DFT results

Task: estimate the RPBE on rescaled r²SCAN geometries result for a pair of O atoms occupying interstitial sites in Al (space group Fm-3m) (supercell: 108 sites, separation: 3.35 Å, shared host neighbors: none, Al neighbors of each O: 4) (remark: not checked against measurements; may not be converged with the k-mesh).
Answer: binding energy (positive if they attract) 0.035 eV

Task: estimate the RPBE on rescaled r²SCAN geometries result for the Mn-C pair (Mn on Ru's site and interstitial C) in Ru (space group P63/mmc) (96-site supercell, 1.97 Å apart, sharing 4 host neighbours, C beside 5 Ru) (remark: not checked against measurements; the functionals find different magnetic states).
Answer: binding energy (positive if they attract) 0.312 eV

Task: estimate the PBEsol on rescaled r²SCAN geometries result for the substitutional Ru-Ti pair (both on Cu sites) in Cu (space group Fm-3m) (108-site supercell, pair separation 2.34 Å, lattice-site separation 2.53 Å, 4 common host neighbors) (remark: the same calculation in r2SCAN missed its lab check on indium's pairs in Cu and Ag; the interaction reaches far, so further shells and periodic images may matter).
Answer: binding energy (positive if they attract) 0.762 eV

Q: What does r2SCAN meta-GGA give for the Cu_Ru-N_i pair in RuAl (space group Pm-3m) (CsCl structure type, 108-site supercell model, r = 4.69 Å, 1 common host neighbor, N next to 2 Al and 4 Ru) (remark: not checked against measurements)?
A: The binding energy (positive if they attract) is -0.070 eV.